| formula | system | method | remark | log10 of the net rate per site in s⁻¹, ignoring competing reactions (150 °C) | log10 of the net rate per site in s⁻¹, ignoring competing reactions (250 °C) | log10 of the net rate per site in s⁻¹, ignoring competing reactions (350 °C) |
|---|---|---|---|---|---|---|
| non-crystalline SiO2 with 4.1 surface OH groups per square nanometer | reaction O-[C3H9Si]* + Ru(EtCp)(dmpd) → O-Ru(EtCp)* + [C3H9Si]dmpd (Ru(EtCp)(dmpd) = (2,4-dimethylpentadienyl)(ethylcyclopentadienyl)ruthenium) at a full inhibitor layer of (dimethylamino)trimethylsilane (bound by SiMe3(NMe2) + H* → SiC3H9* + C2H7N; 2.8 per nm²), less one molecule per cell,, 1.45 nm² cell, gas at 10 Pa | transition-state theory on ωB97M-V//r²SCAN+rVV10 | not checked against measurements; a higher saddle may lie on the way; from a constrained structure, not a true saddle; one patch of a glass that a learned potential made; the separated products may be too high; the slab has a lower form; with estimated vibrations | -31.4 | -24.9 | -20.5 |